| compound | space group | method | spontaneous polarisation [μC/cm²] |
|---|---|---|---|
| Li4Al8Nb3VN16 | P21 | r2SCAN, at 0 K, by one route | 120.8 |
| Sr2PbTi4SnO12 | Imm2 | r2SCAN, at 0 K, by one route | 118.4 |
| RbLi2I2Br | Imm2 | r2SCAN, at 0 K, by one route | 23.4 |
| CaCdFeTaO6 | R3 | r2SCAN+U, at 0 K, by one route | 32.9 |
| LN-type zinc metatitanate | - | r2SCAN, at 0 K, by one route | 95.8 |
| Bi2MnTiO6 | P21 | r2SCAN, at 0 K, by one route | 145.5 |